compound	space group	system	theory	remark	surface energy [J/m^2]	measured
ordered Rb0.5K0.5Cl(110) surface	P4/mmm	9.4 Å film	DFT-PBEsol	doubtful: it includes the strain energy of another functional's geometry	0.1	-
ordered Zr0.25Ti0.75O2(100) surface	Cmmm	9.7 Å film	SevenNet-l3i5 (machine-learned potential)	-	0.7	-
Cu2Al3	P-3m1	(10-10) surface, 10.8 Å film	PBE+D3(BJ)	doubtful: it includes the strain energy of another functional's geometry	1.9	-
GaGdMg(10-10) surface	P-62m	18.8 Å film	DFT (r2SCAN)	doubtful: it includes the strain energy of another functional's geometry	1.3	-
ZnCu3(11-20) surface	R-3m	6.4 Å film	MACE-MPA-0 (machine-learned potential)	-	1.3	-
TaGeSi(0001) surface	P3212	11.2 Å film	PET-MAD-S 1.6 (machine-learned potential)	-	2.0	-
CoV2Se4	C2/m	(010) surface, 8.3 Å film	DFT (r2SCAN)	doubtful: it includes the strain energy of another functional's geometry	0.7	-
monoclinic CuF2(001) surface	-	7.0 Å film	PET-MAD-S 1.6 (machine-learned potential)	-	0.8	-
In4Cu(110) surface	Ccce	5.4 Å film	DFT (r2SCAN)	doubtful: it includes the strain energy of another functional's geometry	0.5	-
ordered GeS0.2Se0.4Te0.4(010) surface	Cm	6.0 Å film	MACE-MPA-0 (machine-learned potential)	doubtful: the cell's symmetry or starting geometry may have kept it from a lower structure	0.3	-
Ni2CoSi6(100) surface	I4/mmm	5.7 Å film	DFT-PBEsol	doubtful: it includes the strain energy of another functional's geometry	1.8	-
3C-Ag(001) surface	-	12.2 Å film	rVV10	doubtful: it includes the strain energy of another functional's geometry	1.0	Ag (Fm-3m): mean surface energy 1.14 J/m²
rhombohedral perovskite CuLaO3(11-20) surface	-	5.5 Å film	DFT (LDA)	doubtful: it includes the strain energy of another functional's geometry	1.2	-
marcasite-type RuAs2	Pnnm	(010) surface, 15.4 Å film	DFT-PBE	doubtful: it includes the strain energy of another functional's geometry	1.3	-
ZnK4P2(11-20) surface	R-3m	5.7 Å film	DFT (r2SCAN)	-	0.3	-
β-ZrSi(010) surface	Cmcm	9.9 Å film	DFT (LDA)	doubtful: it includes the strain energy of another functional's geometry	2.4	-
PtPdTe2(001) surface	C2/m	6.8 Å film	DFT-PBE	-	0.5	-
CaCl2-type CaBr2(001) surface	Pnnm	10.8 Å film	optB86b-vdW	doubtful: it includes the strain energy of another functional's geometry	0.5	-
face-centered cubic Au(111) surface	-	14.1 Å film	PET-OMat-S (machine-learned potential)	-	0.6	Au (Fm-3m): mean surface energy 1.35 J/m² (solid-vapor interface)
TeO2	P43212	(001) surface, 9.3 Å film	PBE+D3(BJ)	-	0.9	-
B33 ZrNi	Cmcm	(010) surface, 19.7 Å film	DFT (r2SCAN)	-	1.7	-
SnPb4S2Se3(11-20) surface	R-3m	4.3 Å film	SevenNet-0 (machine-learned potential)	-	0.1	-
PtRu(100) surface	Pmn21	8.2 Å film	PET-OMat-S (machine-learned potential)	-	2.5	-
Ni2RuSi6(100) surface	I4/mmm	5.8 Å film	DFT (r2SCAN)	doubtful: it includes the strain energy of another functional's geometry	1.5	-
HfO2(100) surface	P42/nmc	8.8 Å film	SevenNet-l3i5 (machine-learned potential)	-	1.4	-
ordered Hf0.2Zr0.4Ti0.4N(110) surface	I4/mmm	4.5 Å film	DFT-PBE	-	1.4	-
Ge5Si2C	P3m1	(11-20) surface, 3.8 Å film	DFT (r2SCAN)	doubtful: it includes the strain energy of another functional's geometry	0.5	-
chalcopyrite CdGeP2	I-42d	(110) surface, 4.0 Å film	DFT (r2SCAN)	doubtful: it includes the strain energy of another functional's geometry	0.6	-
NiAs-type SnIr(10-10) surface	-	10.4 Å film	DFT-PBE	doubtful: it includes the strain energy of another functional's geometry	1.2	-
ZnCd2SeTe2(010) surface	Imm2	8.8 Å film	DFT-PBEsol	-	0.3	-
KF(001) surface	Fm-3m	15.9 Å film	PBE+D3	doubtful: it includes the strain energy of another functional's geometry	0.3	-
ordered Mg0.25Zn0.75O(010) surface	Amm2	3.9 Å film	AM05	-	3.0	-